DFT results

Formula & Symmetry & System & Functional & Remark & Result \\
\hline
CaZnTeO$_5$ & #15 & neutral zinc-on-tellurium antisite defect (Zn$_{\mathrm{Te}}$), cell size N$_{atoms}$ = 32 & TASK & - & net spin magnetisation per cell 4 Bohr magnetons; maximum spin magnetic moment on a single atom 0.744 Bohr magnetons \\
YTe$_2$ & #129 & - & r2SCAN meta-GGA & - & formation energy from the elements -1.36 eV/atom \\
BaFe$_2$H$_6$ & - & thin (10$\bar{1}$1)-oriented layer, around 9 Å in thickness, indices relative to the ordered structure's axes, outermost H exchanged for Cl & HSE06 hybrid DFT & doubtful: the cells may differ in a second way, such as a distortion that only some of them made, so their differences needn't come from the stated change & E$_{vac}$ − E$_F$ 4.80 eV \\
SrMg$_7$Al$_5$ & #8 & neutral magnesium-on-aluminum antisite defect (Mg$_{\mathrm{Al}}$) (12-fold site), relative to the pure elements, supercell of 26 atoms & HSE06 hybrid DFT & doubtful: it includes the strain energy of another functional's geometry & formation energy E$_f$ 0.02 eV \\
NiAu$_6$Cu$_5$ & #71 & (001) surface plane, film thickness 17.9 Å & HSE06 hybrid DFT & doubtful: it includes the strain energy of another functional's geometry & E$_{surf}$ 1.13 J m-2 \\
YTi$_2$Co$_3$ & #123 & (110) surface plane, film thickness 10.5 Å & r2SCAN meta-GGA & - & E$_{surf}$ 1.68 J m-2 \\
CoCl$_3$ (cobalt(III) chloride) & #148 & - & HSE12s & - & calculated E$_g$^dir 3.810 eV \\
V$_5$Cr & #65 & (100) surface plane, film thickness 10.4 Å & DFT (PBEsol) & - & E$_{surf}$ 2.83 J m-2 \\
Pd$_8$GaTe$_2$ & #2 & indium on the palladium site (In$_{\mathrm{Pd}}$) (next to 8 Pd and 3 Te), sublattice concentration 1/24 & DFT (PBEsol) & - & D(E) averaged from about 0.4 eV below to about 0.4 eV above E$_F$ 0.432 states/eV per atom \\
Li2SiTeSe2 & Cmc21 & - & PET-OMat-S+D3(BJ) (machine-learned potential) & - & bulk modulus K 32 GPa \\
TiCu$_2$Al$_4$ & #160 & (11$\bar{2}$0) surface plane, film thickness 4.2 Å & HSE06 hybrid DFT & - & calculated bandgap 0.00 eV \\
Fe$_{10}$CoPd & #12 & - & PBEsol+SOC & - & magnetic moment per atom 2.32 μB per atom \\
CoCr$_2$Te$_4$ & #12 & (001) surface plane, film thickness 11.6 Å & r2SCAN meta-GGA & - & E$_{vac}$ − E$_F$ 4.93 eV \\
MgLaPd$_2$Ge$_2$ & #164 & (10$\bar{1}$0) surface plane, film thickness 3.7 Å & r2SCAN meta-GGA & - & D(E) averaged from about 0.2 eV below to about 0.2 eV above E$_F$ 0.572 states/eV per atom \\
HfTiPt2Se6Te2 & P1 & - & optB88-vdW & - & D(E) averaged from about 0.4 eV below to about 0.4 eV above E$_F$ 0.277 states/eV per atom \\
Ba2LaNbO6 & C2/m & Nd substituting for La, 1 in 4 & HSE06 hybrid DFT & - & calculated ε(lowest unoccupied) − ε(highest occupied) 4.377 eV; net spin magnetisation per cell 3 Bohr magnetons; maximum spin magnetic moment on a single atom 2.894 Bohr magnetons \\